Within r²SCAN, tetragonal Mg3Ag2P2S (P4/mmm) (8 GPa) is found to have an a-axis length of 3.773 Å, a lattice parameter c of 9.282 Å, a calculated density of 4.809 g/cc, a mean nearest-neighbour (NN) spacing of 2.562 Å, a shortest bond length from Ag to its first coordination sphere of 2.668 Å and a d_max from Ag to its first coordination shell of 2.939 Å.
rhombohedral strontium indium tin oxide SrIn2SnO6 (R-3) was studied in SevenNet-l3i5 (machine-learned potential), where its mean atomic volume equals 16 Å^3/atom.
Within HSE06, tetragonal barium aluminum oxide Ba2Al2O5 (P4/mmm) (5 GPa) is found to have a calculated minimum direct band gap of 2.677 eV.
trigonal In6N4PAs (P3m1) ((0001) in-plane biaxial strain of -2%) was studied in r²SCAN, where its a-axis length equals 3.665 Å, its lattice parameter c equals 19.05 Å, its calculated density equals 6.374 g/cc, its mean nearest-neighbour (NN) spacing equals 2.225 Å, its shortest bond length from P to its first coordination sphere equals 2.428 Å and its d_max from P to its first coordination shell equals 2.562 Å.
tetragonal vanadium manganese cobalt germanide VMnCoGe (P4mm) was studied in LDA, where its formation energy from the elements equals -0.3 eV per atom.
hexagonal Hf-Zr-Fe-Bi compound Hf3Zr3FeBi2 (P-62m) was studied in SevenNet-l3i5 (machine-learned potential), where its c44 equals 41.76 GPa, its polycrystalline Poisson's ratio ν (Hill average) equals 0.388, its longitudinal wave speed c_L in a polycrystal equals 3.705 km/s, its transverse elastic wave velocity in the polycrystal equals 1.584 km/s and its Debye characteristic temperature from elastic data equals 190.4 K.
Within RS-DDH, tetragonal rubidium hafnium selenide Rb4HfSe4 (I-42m) is found to have a calculated electronic band gap of 4.3 eV.
cubic strontium tin oxide Sr6SnO8 (Fm-3m) was studied in HSE06, where its formation energy from the elements equals -2.6 eV per atom.
Within PET-OMat-S (machine-learned potential), rhombohedral scandium cesium selenide ScCsSe2 (R-3m) is found to have a mean atomic volume of 30 Å^3/atom.
Within GGA-PBEsol, HfTiZr4Ga4 (P4/m) is found to have a net magnetic moment μ of 0.1 μB per atom.
Within LDA, Hf2PtSe6 (R-3) is found to have a CBM effective mass of 0.55 m_e.
Within GGA-PBEsol, tetragonal Fe-Sn-Al compound Fe5SnAl4 (P4/mmm) is found to have a mean atomic volume of 12 Å^3/atom.
Within GLLB-SC, GaAl2As3 (P3m1) (on the lattice of GaAl2P3) is found to have a CBM effective mass of 0.31 m_e.
Within GGA-PBEsol, tetragonal Fe-Pd-Zn compound FePd2Zn (I4/mmm) (↑↑ spin arrangement) is found to have an a-axis length of 3.928 Å, a lattice parameter c of 7.024 Å, a calculated density of 10.24 g/cc and a mean nearest-neighbour (NN) spacing of 2.635 Å.
tetragonal Co-Rh-Zn compound Co4Rh5Zn (P4/mmm) was studied in BEEF-vdW, where its net magnetic moment μ equals 0.9 μB per atom.
Within r²SCAN, tetragonal Ti2SiGeO8 (I-4m2) (in the unit cell of Hf2SiGeO8) is found to have a mean nearest-neighbour (NN) spacing of 1.775 Å and a mean Ti-site bond distance (CN = 8) of 2.171 Å.